DFT-r2SCAN gives the (110) surface plane of inverse spinel SnMg2O4 (Imma) a specific surface energy of 1.4 J m⁻². DFT-r2SCAN gives the (10-2) surface plane of triclinic ordered BeCdGe2Sb0.125P3.875 (P1) (remark: may be polar) a specific surface energy of 0.8 J m⁻². r2SCAN+rVV10 predicts that the (130) surface of LaGaBiSb (C2221) has a specific surface energy of 0.8 J m⁻². DFT-r2SCAN gives the (041) surface plane of orthorhombic In4AgBa (Cmcm) (remark: perhaps lowered by a distortion) a specific surface energy of 0.6 J m⁻². r2SCAN+rVV10 gives the (110) surface of AgHg2BS4 (Pmn21) (remark: perhaps lowered by a distortion) a specific surface energy of 0.3 J m⁻². r2SCAN+rVV10 gives the (001) surface plane of tetragonal PdLaSb2 (P4/nmm) a specific surface energy of 1.1 J m⁻². DFT-r2SCAN predicts that the (10-11) surface plane of hexagonal Zn2Pd3Pr (P6/mmm) has a specific surface energy of 1.4 J m⁻². r2SCAN+rVV10 predicts that the (01-11) surface plane of trigonal Bi2Rb3I6Cl3 (P-3m1) (remark: perhaps lowered by a distortion) has a specific surface energy of 0.2 J m⁻². DFT-r2SCAN gives the (11-23) surface of Hf2Mn3Ir (R-3m) a specific surface energy of 2.2 J m⁻². DFT-r2SCAN gives the (111) surface plane of sulvanite-type TaCu3Te4 (remark: may be polar) a specific surface energy of 0.6 J m⁻². DFT-r2SCAN predicts that the (10-11) surface of TiMoN2 (P63/mmc) has a specific surface energy of 1.1 J m⁻². DFT-r2SCAN predicts that the (10-11) surface of Tb2FeCo3 (R-3m) has a specific surface energy of 1.5 J m⁻².